Relaxed structures from a DFT study of these cases:
- N on O's site with added H near the interface of amorphous Al2O3 on amorphous In3GaZn2O8
- N on O's site near the interface of amorphous Al2O3 on amorphous In3GaZn2O8

They can include metastable forms and reference structures, such as a clean host or a free molecule. Learned potentials proposed many of the starting structures, and made any amorphous part.

A periodic cell (Al52Ga10HIn30NO157Zn20, charge +3, net moment 1 μB), relaxed in r2SCAN:
271
Lattice="11 0 0 0 11 0 0 0 26.1985" pbc="T T T"
O 0.321 10.04 0.214
O 7.551 9.458 0.267
In 8.243 3.458 0.473
In 2.582 3.745 0.656
O 5.577 7.162 0.658
Zn 6.903 0.201 0.818
Zn 3.587 0.341 0.765
Ga 5.764 5.271 1.046
O 9.257 5.105 1.081
In 3.493 7.458 1.076
In 9.407 9.099 1.098
O 6.009 3.158 1.183
O 1.338 7.705 1.153
O 3.884 5.222 1.406
In 0.11 6.004 1.411
Zn 0.079 2.417 1.621
O 3.289 9.671 1.733
O 9.222 2.204 1.8
O 3.322 2.028 1.916
Zn 1.352 9.695 1.935
O 1.081 3.956 2.291
O 9.466 7.455 2.397
O 5.88 0.086 2.484
O 0.877 0.778 2.59
O 8.894 10.482 2.668
In 5.354 2.104 2.832
O 6.556 5.608 2.787
Zn 8.492 5.696 2.754
O 4 7.273 3.153
Zn 4.166 5.216 3.379
Ga 2.357 1.531 3.457
In 4.376 9.502 3.517
Ga 10.376 0.09 3.567
Zn 8.979 2.666 3.635
O 0.59 6.474 3.635
O 0.254 9.401 3.593
O 7.217 1.956 3.944
O 9.542 4.466 4.118
Ga 10.211 7.709 4.096
O 4.736 3.557 4.219
Zn 2.356 7.144 4.233
In 7.348 10.708 4.221
O 3.62 0.42 4.27
O 6.189 8.958 4.309
In 0.704 4.42 4.352
In 6.42 6.897 4.543
O 10.129 1.449 4.771
O 2.644 5.319 4.816
O 1.806 2.565 4.893
O 8.539 7.087 4.99
O 3.025 8.741 5.186
Zn 1.241 9.424 5.272
In 6.505 2.783 5.692
O 8.874 10.188 5.724
O 6.878 4.887 5.755
O 10.877 8.046 5.858
Zn 4.395 0.517 6.018
O 6.407 0.521 6.044
In 3.347 3.834 5.962
In 8.958 4.998 6.083
O 5.192 6.898 6.246
Zn 1.363 1.546 6.592
O 4.659 2.392 6.635
O 0.138 4.712 6.608
In 9.494 0.925 6.742
O 1.014 10.652 6.683
O 8.395 2.875 6.829
In 8.856 8.396 6.846
Zn 0.391 6.592 7.06
In 3.955 8.282 7.074
Zn 5.847 5.453 7.315
O 2.22 3.019 7.571
O 9.322 6.425 7.607
O 4.309 10.36 7.598
O 1.838 7.762 7.797
O 7.1 8.779 7.971
Ga 0.874 9.415 8.044
O 10.993 1.646 8.095
O 4.185 4.802 8.15
In 6.472 10.825 8.058
O 8.407 0.611 8.583
In 4.056 2.685 8.647
In 0.427 3.653 8.567
O 10.169 8.977 8.581
In 7.776 2.814 8.856
O 5.934 1.764 9.015
O 6.817 4.804 8.96
Zn 8.527 5.737 9.209
O 4.286 8.098 9.212
O 9.521 4.053 9.586
O 1.647 9.948 9.614
Zn 2.346 7.478 9.712
In 3.77 10.28 9.727
Zn 1.087 0.856 9.833
O 3.037 1.304 9.809
In 6.504 8.205 9.872
In 4.864 5.258 10.088
Ga 10.149 8.119 10.249
O 6.013 10.236 10.226
O 1.47 3.786 10.434
O 8.484 7.261 10.395
In 9.013 0.28 10.548
O 0.576 6.985 10.536
O 4.453 3.335 10.78
O 10.588 1.583 10.92
O 7.854 2.048 10.973
Zn 5.888 1.991 11.055
O 3.224 6.31 11.079
O 6.016 6.577 11.185
Ga 2.766 2.65 11.432
O 9.764 9.555 11.383
In 9.312 3.406 11.602
O 3.695 9.562 11.733
In 1.468 5.398 11.812
O 1.961 1.042 12.075
Zn 7.909 6.621 12.217
In 4.451 7.581 12.276
Zn 5.577 10.374 12.3
O 5.346 1.177 12.703
Ga 0.32 1.482 12.736
O 8.172 4.75 12.726
O 6.188 8.655 12.728
O 2.632 3.895 12.88
O 10.717 3.21 13.139
In 2.283 9.842 13.182
O 9.992 0.36 13.341
Ga 9.874 9.397 13.317
O 8.712 7.867 13.453
O 0.406 5.83 13.592
O 0.572 8.675 13.69
O 3.289 7.9 13.887
O 5.797 3.642 14.155
Zn 3.965 4.07 14.185
Ga 6.091 1.743 14.29
Al 7.578 4.149 14.329
Al 10.82 4.392 14.433
O 7.879 2.315 14.456
O 1.303 1.449 14.6
In 7.147 8.665 14.589
N 1.645 0.163 14.748
Al 0.659 7.2 14.689
O 6.416 10.616 14.809
O 9.257 9.788 15.129
In 9.186 0.903 15.282
O 9.307 4.471 15.339
O 7.196 5.661 15.332
H 4.033 9.941 15.504
O 4.045 5.713 15.607
Al 3.625 7.579 15.664
O 0.909 4.215 15.816
O 10.264 7.166 15.825
O 3.264 9.459 15.837
O 1.923 6.857 15.862
O 5.593 7.675 15.874
O 5.341 1.52 16.067
O 3.111 3.367 16.116
Al 8.769 6.173 16.137
Al 1.332 2.48 16.228
Al 2.417 5.131 16.344
Al 5.692 5.815 16.31
Al 6.245 0.059 16.509
O 10.445 2.179 16.489
Al 9.817 8.795 16.459
Al 1.907 10.482 16.511
O 8.145 8.018 16.703
O 7.936 0.299 16.967
O 2.065 1.128 17.05
Al 4.547 2.799 16.997
O 0.364 9.635 16.974
Al 9.486 3.539 17.207
O 5.629 4.188 17.195
O 5.503 9.74 17.407
Al 6.508 8.151 17.493
O 8.778 5.187 17.645
O 7.878 2.861 17.762
O 3.76 7.656 17.757
O 6.473 6.35 17.975
Al 7.12 4.473 18.14
O 2.306 5.257 18.143
Al 4.071 9.279 18.345
O 2.593 10.179 18.264
Al 7.872 1.244 18.445
O 4.153 2.081 18.541
Al 2.494 1.197 18.827
O 1.389 2.666 18.811
Al 2.618 6.863 18.843
Al 0.836 9.602 18.757
O 10.126 3.493 18.972
O 6.383 0.594 19.132
O 1.272 7.941 19.136
Al 1.157 4.375 19.239
O 6.782 8.501 19.24
O 10.122 9.111 19.265
O 9.302 0.935 19.422
O 0.789 0.259 19.531
Al 10.847 1.908 19.517
O 0.034 5.716 19.456
Al 7.159 6.779 19.718
Al 9.377 5.008 19.847
O 7.416 4.724 19.881
Al 10.611 7.418 19.905
Al 5.029 1.55 20.024
O 8.887 6.788 19.97
O 4.475 9.321 20.122
Al 6.322 9.958 20.295
Al 9.435 10.37 20.276
O 3.39 6.693 20.433
O 3.28 0.899 20.473
O 1.878 4.3 20.92
O 5.882 6.378 20.894
O 5.89 2.812 21.01
O 7.919 10.209 21.053
Al 4.77 7.748 21.247
O 0.413 1.947 21.251
O 5.515 0.34 21.374
Al 6.095 4.62 21.355
Al 0.928 0.223 21.48
O 2.018 9.802 21.512
Al 3.745 10.457 21.494
O 9.793 4.612 21.556
O 0.072 7.441 21.614
Al 2.94 5.522 21.671
O 10.381 10.427 21.73
O 6.113 8.778 21.932
Al 1.358 3.092 22.122
O 4.341 4.582 22.237
Al 6.49 1.639 22.345
Al 1.626 8.155 22.381
Al 0.039 5.752 22.488
O 3.573 8.205 22.541
O 8.151 2.277 22.702
Al 7.492 9.562 22.65
O 7.147 4.841 22.844
O 1.816 6.306 22.771
O 2.745 2.43 23.04
Al 8.798 4.103 22.959
O 0.576 4.052 23.321
O 3.932 10.874 23.302
O 1.002 0.445 23.4
Al 10.383 9.988 23.423
O 6.954 0.062 23.541
Al 4.133 3.403 23.548
O 8.921 8.889 23.462
O 5.561 2.366 23.714
O 9.735 5.867 23.718
Al 2.628 0.86 23.886
O 0.692 8.815 23.853
O 4.951 6.394 24.135
Al 4.101 7.876 24.191
Al 8.574 1.558 24.288
Al 6.513 5.736 24.257
Al 9.198 7.362 24.412
Al 5.367 10.771 24.357
O 9.814 0.312 24.563
O 9.313 3.35 24.613
O 5.349 9.062 24.808
O 7.511 7.096 24.852
Al 0.046 3.822 24.97
O 4.002 3.368 25.33
O 2.774 8.036 25.325
Al 0.5 0.58 25.363
O 2.313 0.588 25.556
Al 5.679 2.559 25.614
O 6.584 4.582 25.606
Al 0.979 8.383 25.614
O 7.458 1.753 25.675
O 5.172 0.731 25.848
O 10.23 7.732 25.794
Al 6.522 8.2 25.833
O 0.419 2.301 25.863
O 1.003 4.923 25.968

A periodic cell (Al52Ga10HIn30NO157Zn20, charge +1, net moment 1 μB), relaxed in r2SCAN:
271
Lattice="11 0 0 0 11 0 0 0 26.1985" pbc="T T T"
O 7.528 9.48 0.246
O 0.318 10.074 0.208
In 8.223 3.52 0.406
In 2.547 3.75 0.644
O 5.527 7.168 0.618
Zn 6.916 0.242 0.801
Zn 3.583 0.344 0.771
O 9.22 5.184 1
Ga 5.72 5.28 1.043
O 5.969 3.197 1.15
In 3.453 7.458 1.097
In 9.384 9.114 1.079
O 1.304 7.74 1.155
O 3.845 5.222 1.418
In 0.082 6.035 1.414
Zn 0.039 2.422 1.623
O 9.172 2.238 1.711
O 3.265 9.676 1.732
O 3.286 2.039 1.913
Zn 1.33 9.721 1.953
O 1.034 3.977 2.268
O 5.842 0.112 2.429
O 9.442 7.495 2.408
O 0.858 0.794 2.563
O 8.854 10.521 2.579
O 6.523 5.639 2.75
Zn 8.456 5.73 2.706
In 5.326 2.124 2.79
O 3.935 7.267 3.16
Zn 4.121 5.191 3.416
Ga 10.325 0.1 3.511
Ga 2.334 1.542 3.47
Zn 8.869 2.733 3.533
O 0.57 6.515 3.613
O 0.243 9.444 3.634
In 4.288 9.46 3.554
O 7.16 1.971 3.933
O 9.441 4.511 4.007
Ga 10.199 7.741 4.114
In 7.268 10.703 4.137
O 4.704 3.527 4.207
O 6.153 8.929 4.213
O 3.538 0.367 4.271
In 0.647 4.439 4.309
Zn 2.312 7.127 4.282
O 10.05 1.512 4.613
In 6.42 6.892 4.558
O 2.652 5.294 4.825
O 1.767 2.577 4.892
O 8.548 7.133 5.014
O 2.952 8.718 5.219
Zn 1.191 9.501 5.365
In 6.316 2.875 5.621
O 8.845 10.168 5.575
O 6.859 4.989 5.668
O 10.859 8.102 5.903
Zn 4.307 0.494 6.033
O 6.342 0.496 5.971
In 8.963 5.005 6.049
In 3.142 3.879 6.174
O 0.109 4.831 6.308
O 5.17 6.927 6.262
In 9.169 1.045 6.473
Zn 1.173 1.597 6.527
O 4.51 2.367 6.604
O 8.145 2.951 6.745
In 8.89 8.41 6.833
O 1.213 10.661 6.86
Zn 0.399 6.56 7.05
In 3.893 8.249 7.104
Zn 5.873 5.471 7.295
O 10.622 1.937 7.574
O 4.307 10.294 7.605
O 9.375 6.428 7.659
O 2.12 2.847 7.75
O 1.794 7.749 7.87
O 7.174 8.742 7.968
In 6.447 10.757 7.97
O 4.181 4.713 8.058
Ga 0.946 9.464 8.2
O 8.37 0.548 8.386
In 4.006 2.547 8.682
In 7.782 2.768 8.834
O 10.197 9.165 8.795
O 5.949 1.705 8.884
O 6.844 4.817 8.902
In 0.385 3.015 9.119
Zn 8.645 5.598 9.245
O 4.388 8.012 9.224
O 9.439 3.848 9.764
Zn 2.289 7.484 9.799
O 1.835 9.646 9.828
In 3.968 10.098 9.826
In 6.573 8.171 9.881
O 3.303 1.089 10.032
In 4.845 5.22 10.008
In 9.314 0.088 10.162
O 6.079 10.217 10.186
Ga 10.167 8.049 10.328
O 1.82 3.734 10.432
O 8.51 7.207 10.4
O 10.908 1.347 10.455
O 0.531 6.887 10.63
Zn 1.549 0.412 10.665
O 4.667 3.271 10.702
O 7.936 1.652 10.846
Zn 5.941 1.552 10.87
O 3.213 6.293 11.042
O 6.024 6.504 11.13
O 9.844 9.509 11.508
Ga 3.077 2.758 11.55
In 1.442 5.309 11.84
In 9.078 3 11.863
O 3.76 9.532 11.966
Zn 7.837 6.464 12.138
O 2.112 1.331 12.339
In 4.494 7.473 12.268
O 10.902 3.736 12.518
O 7.976 4.611 12.63
O 5.295 1.233 12.659
O 6.252 8.559 12.671
Zn 5.54 10.346 12.755
O 2.861 4.061 12.873
Ga 0.633 1.994 13.103
O 9.934 1.323 13.238
Ga 9.872 8.974 13.283
O 8.68 7.578 13.521
In 2.495 9.475 13.595
O 0.598 8.451 13.745
O 0.741 5.739 13.882
O 3.388 7.528 13.971
Ga 5.875 2.057 14.174
O 5.664 3.906 14.208
Al 10.908 4.273 14.246
Al 7.492 4.25 14.297
H 0.274 10.956 14.261
O 7.692 2.44 14.411
Zn 3.833 4.476 14.382
In 7.083 8.501 14.589
N 1.241 10.874 14.569
O 0.869 2.872 14.717
O 6.334 10.464 14.655
O 9.43 9.953 14.828
Al 0.702 7.122 14.911
O 9.38 4.52 15.061
In 9.115 1.111 15.21
O 7.234 5.733 15.357
O 3.056 9.386 15.696
Al 3.611 7.63 15.831
O 5.232 1.588 15.903
O 4.022 5.771 15.898
O 10.184 7.268 15.857
O 5.581 7.695 15.943
Al 8.914 6.019 15.982
O 1.888 6.864 16.147
Al 6.117 0.072 16.278
O 2.982 3.528 16.257
Al 9.746 8.972 16.318
Al 5.73 5.869 16.407
Al 1.843 10.491 16.369
Al 1.199 2.628 16.465
O 8.057 8.455 16.611
O 10.36 2.068 16.684
Al 2.332 5.189 16.686
O 7.802 0.406 16.776
O 2.055 1.149 16.869
Al 4.513 2.873 16.944
O 0.604 4.329 16.937
O 0.266 9.712 16.966
O 5.708 4.189 17.213
Al 9.757 3.607 17.376
O 5.464 9.858 17.383
O 8.854 5.187 17.543
Al 6.51 8.292 17.49
O 8.018 2.898 17.805
O 3.799 7.758 17.849
O 6.579 6.43 17.966
Al 7.233 4.462 18.117
O 2.562 10.258 18.2
Al 7.887 1.243 18.335
Al 4.064 9.405 18.349
O 4.181 2.05 18.445
O 2.49 5.318 18.435
Al 2.515 1.165 18.718
Al 0.791 9.635 18.71
O 1.399 2.609 18.78
Al 2.668 6.974 18.956
Al 1.077 4.392 19.127
O 6.439 0.631 19.156
O 10.177 3.522 19.167
O 1.29 8.016 19.174
O 6.79 8.578 19.241
O 10.112 9.122 19.296
O 9.299 0.907 19.357
O 0.002 5.78 19.445
Al 10.855 1.877 19.527
O 0.772 0.243 19.55
Al 7.17 6.843 19.695
O 7.462 4.765 19.867
Al 10.618 7.462 19.922
Al 5.047 1.58 19.965
Al 9.391 5.065 19.952
O 8.881 6.838 20.035
O 4.486 9.389 20.133
Al 6.336 10.028 20.292
Al 9.428 10.387 20.276
O 3.315 0.916 20.393
O 3.391 6.801 20.548
O 1.802 4.338 20.906
O 5.888 6.425 20.867
O 5.878 2.867 20.964
O 7.922 10.252 21.078
O 0.402 1.939 21.264
Al 6.093 4.668 21.321
Al 4.781 7.796 21.302
O 5.523 0.4 21.378
Al 0.913 0.226 21.476
O 2.032 9.853 21.537
Al 3.75 10.517 21.481
O 9.8 4.66 21.629
O 0.101 7.458 21.634
Al 2.904 5.527 21.656
O 10.369 10.442 21.743
O 6.12 8.82 21.961
Al 1.329 3.121 22.099
O 4.322 4.601 22.206
Al 6.469 1.705 22.304
Al 1.653 8.185 22.395
Al 0.064 5.782 22.534
O 3.575 8.297 22.582
O 8.131 2.308 22.687
Al 7.503 9.599 22.664
O 7.14 4.876 22.825
O 1.84 6.331 22.809
O 2.725 2.438 23.003
Al 8.776 4.112 22.974
O 0.596 4.072 23.339
O 3.937 10.935 23.293
O 0.979 0.453 23.427
Al 10.394 10.015 23.436
Al 4.104 3.424 23.515
O 8.925 8.915 23.474
O 6.977 0.103 23.565
O 5.546 2.408 23.685
O 9.764 5.899 23.773
Al 2.612 0.885 23.884
O 0.697 8.835 23.862
O 4.946 6.443 24.075
Al 6.496 5.772 24.234
Al 4.087 7.914 24.212
Al 8.51 1.526 24.262
Al 9.187 7.391 24.424
Al 5.364 10.809 24.351
O 9.792 0.335 24.572
O 9.3 3.366 24.6
O 7.493 7.125 24.845
O 5.331 9.105 24.817
Al 0.028 3.861 24.973
O 3.967 3.397 25.298
O 2.761 8.05 25.344
Al 0.492 0.615 25.365
O 2.31 0.625 25.559
Al 5.647 2.595 25.59
O 6.545 4.61 25.571
Al 0.97 8.418 25.624
O 7.421 1.791 25.653
O 5.147 0.772 25.831
O 10.215 7.776 25.799
Al 6.495 8.223 25.831
O 0.422 2.34 25.861
O 0.987 4.963 25.969

A periodic cell (Al52Ga10HIn30NO157Zn20, charge +4), relaxed in r2SCAN:
271
Lattice="11 0 0 0 11 0 0 0 26.1985" pbc="T T T"
O 0.318 10.05 0.214
O 7.547 9.469 0.262
In 8.238 3.476 0.473
In 2.579 3.763 0.647
O 5.565 7.165 0.638
Zn 6.904 0.213 0.819
Zn 3.58 0.353 0.762
Ga 5.76 5.28 1.044
O 9.25 5.125 1.075
In 3.486 7.465 1.078
In 9.402 9.107 1.092
O 6.01 3.175 1.177
O 1.332 7.717 1.153
O 3.881 5.231 1.409
In 0.106 6.016 1.405
Zn 0.076 2.444 1.614
O 3.284 9.681 1.727
O 9.222 2.221 1.794
O 3.319 2.043 1.91
Zn 1.349 9.699 1.935
O 1.075 3.987 2.28
O 9.466 7.471 2.399
O 5.87 0.099 2.482
O 0.872 0.798 2.572
Zn 8.486 5.718 2.748
O 8.884 10.499 2.653
In 5.353 2.118 2.822
O 6.55 5.624 2.785
O 3.995 7.286 3.155
Ga 2.351 1.542 3.445
Zn 4.164 5.225 3.38
Ga 10.369 0.112 3.541
In 4.367 9.511 3.514
Zn 8.972 2.687 3.627
O 0.586 6.497 3.649
O 0.247 9.423 3.594
O 7.217 1.968 3.937
O 9.539 4.483 4.114
Ga 10.208 7.732 4.099
O 4.735 3.562 4.221
Zn 2.354 7.156 4.239
In 7.338 10.716 4.207
O 3.59 0.418 4.269
In 0.7 4.439 4.342
O 6.18 8.968 4.307
In 6.413 6.91 4.544
O 10.134 1.465 4.755
O 2.643 5.328 4.818
O 1.801 2.582 4.881
O 8.538 7.102 4.994
O 3.016 8.752 5.195
Zn 1.24 9.457 5.265
In 6.491 2.797 5.678
O 8.859 10.196 5.712
O 6.869 4.903 5.752
O 10.872 8.077 5.873
Zn 4.378 0.528 6.008
O 6.387 0.53 6.028
In 3.34 3.84 5.962
In 8.95 5.016 6.075
O 5.19 6.913 6.256
Zn 1.338 1.566 6.554
O 4.65 2.398 6.637
O 0.135 4.72 6.608
In 9.476 0.942 6.705
O 0.994 10.668 6.692
O 8.384 2.889 6.818
In 8.85 8.409 6.843
Zn 0.389 6.598 7.038
In 3.948 8.294 7.075
Zn 5.838 5.457 7.311
O 2.21 3.017 7.575
O 9.323 6.438 7.609
O 4.293 10.377 7.604
O 1.827 7.755 7.806
O 7.093 8.788 7.966
Ga 0.857 9.4 8.032
In 6.447 10.829 8.034
O 10.97 1.678 8.073
O 4.184 4.796 8.156
O 8.387 0.618 8.534
In 4.048 2.677 8.647
In 0.428 3.684 8.562
O 10.149 9.009 8.616
In 7.772 2.82 8.844
O 5.93 1.765 9.019
O 6.824 4.806 8.958
Zn 8.533 5.743 9.208
O 4.278 8.117 9.221
O 9.523 4.053 9.597
O 1.633 9.968 9.592
Zn 1.061 0.876 9.66
Zn 2.351 7.46 9.709
In 3.749 10.285 9.732
O 3 1.316 9.825
In 6.506 8.204 9.86
In 4.883 5.237 10.086
O 6.024 10.237 10.225
Ga 10.154 8.128 10.274
O 8.494 7.264 10.402
In 8.99 0.231 10.46
O 1.439 3.767 10.469
O 0.59 7.013 10.586
O 4.459 3.322 10.79
O 10.587 1.514 10.87
O 7.878 2.019 10.96
Zn 5.904 1.978 11.051
O 3.235 6.287 11.064
O 6.033 6.569 11.174
Ga 2.777 2.638 11.443
O 9.751 9.572 11.421
In 9.316 3.395 11.604
O 3.7 9.555 11.74
In 1.483 5.395 11.83
O 2.034 1.045 12.178
Zn 7.921 6.601 12.213
In 4.468 7.567 12.248
Zn 5.588 10.369 12.28
Ga 0.326 1.446 12.596
O 5.362 1.168 12.7
O 8.185 4.729 12.736
O 6.191 8.651 12.729
O 2.645 3.893 12.898
O 10.729 3.133 13.157
In 2.313 9.782 13.213
Ga 9.894 9.365 13.338
O 10.237 0.3 13.5
O 8.729 7.837 13.459
O 0.415 5.769 13.63
O 0.594 8.666 13.763
O 3.279 7.815 13.853
O 5.82 3.609 14.177
Zn 4.005 4.089 14.158
Ga 6.108 1.703 14.295
Al 7.598 4.115 14.335
O 7.906 2.274 14.441
Al 10.858 4.31 14.47
In 7.156 8.666 14.577
O 1.487 1.442 14.697
Al 0.654 7.153 14.712
N 1.601 0.235 14.783
O 6.445 10.63 14.817
O 9.219 9.763 15.126
In 9.198 0.883 15.315
O 7.21 5.633 15.333
O 9.32 4.413 15.357
O 4.052 5.681 15.599
Al 3.631 7.547 15.628
O 3.207 9.505 15.684
H 4.077 9.934 15.73
O 10.26 7.145 15.841
O 5.583 7.658 15.849
O 0.887 4.206 15.916
O 1.935 6.845 15.87
O 5.348 1.513 16.081
Al 8.769 6.153 16.14
O 3.095 3.366 16.218
Al 5.7 5.789 16.304
Al 2.426 5.125 16.364
Al 6.255 0.058 16.521
Al 9.794 8.774 16.457
O 10.471 2.134 16.553
Al 1.357 2.551 16.598
Al 1.896 10.415 16.567
O 8.131 8.001 16.698
O 7.946 0.277 16.988
O 2.154 1.052 17.047
Al 4.559 2.785 17.023
O 0.34 9.62 16.98
Al 9.492 3.537 17.197
O 5.641 4.172 17.201
O 5.452 9.73 17.357
Al 6.489 8.136 17.469
O 8.778 5.178 17.65
O 3.756 7.654 17.732
O 7.896 2.849 17.77
O 6.465 6.344 17.964
Al 7.126 4.46 18.145
O 2.29 5.27 18.156
O 2.598 10.099 18.265
Al 4.095 9.242 18.392
Al 7.867 1.235 18.457
O 4.156 2.068 18.567
O 1.382 2.687 18.597
Al 2.522 1.149 18.833
Al 2.612 6.87 18.838
Al 0.826 9.585 18.782
O 10.161 3.505 18.973
O 6.374 0.573 19.125
O 1.253 7.925 19.141
Al 1.111 4.388 19.217
O 6.745 8.508 19.214
O 10.119 9.124 19.286
O 9.301 0.932 19.426
O 0.82 0.285 19.47
Al 10.84 1.893 19.466
O 0.007 5.731 19.466
Al 7.139 6.787 19.706
O 7.417 4.717 19.88
Al 9.357 5.021 19.854
Al 10.589 7.424 19.919
Al 5.033 1.536 20.045
O 8.864 6.803 19.964
O 4.475 9.311 20.145
Al 6.315 9.948 20.314
Al 9.418 10.374 20.291
O 3.393 6.703 20.423
O 3.27 0.877 20.484
O 1.883 4.269 20.865
O 5.877 6.37 20.884
O 5.901 2.8 21.011
O 7.91 10.203 21.063
O 0.459 1.967 21.168
Al 4.77 7.731 21.272
O 5.512 0.33 21.379
Al 6.093 4.613 21.353
Al 0.943 0.242 21.472
O 1.993 9.793 21.475
Al 3.732 10.426 21.517
O 9.779 4.621 21.554
Al 2.933 5.503 21.629
O 0.042 7.456 21.627
O 10.386 10.466 21.721
O 6.12 8.763 21.933
Al 1.361 3.096 22.107
O 4.336 4.577 22.209
Al 6.495 1.633 22.358
Al 1.613 8.159 22.371
Al 0.023 5.76 22.483
O 3.563 8.243 22.538
O 8.155 2.277 22.706
O 1.811 6.301 22.723
Al 7.485 9.56 22.667
O 7.141 4.844 22.84
O 2.75 2.451 23.028
Al 8.79 4.108 22.961
O 0.569 4.055 23.299
O 3.922 10.885 23.305
O 1.013 0.484 23.359
Al 10.386 10.003 23.413
O 6.941 0.061 23.542
Al 4.137 3.42 23.543
O 8.929 8.901 23.459
O 5.56 2.376 23.712
O 9.731 5.871 23.721
O 0.701 8.838 23.846
Al 2.628 0.888 23.882
O 4.948 6.409 24.083
Al 6.508 5.75 24.247
Al 4.093 7.887 24.189
Al 8.589 1.579 24.297
Al 9.195 7.371 24.409
Al 5.357 10.78 24.365
O 9.829 0.328 24.556
O 9.316 3.361 24.612
O 7.503 7.114 24.838
O 5.34 9.071 24.808
Al 0.049 3.837 24.958
O 4 3.382 25.323
O 2.766 8.03 25.321
Al 0.499 0.593 25.375
O 2.307 0.593 25.546
Al 5.678 2.572 25.609
O 6.577 4.598 25.597
Al 0.977 8.395 25.612
O 7.459 1.764 25.674
O 5.168 0.746 25.849
O 10.23 7.742 25.788
Al 6.517 8.212 25.831
O 0.425 2.318 25.856
O 1.003 4.941 25.953
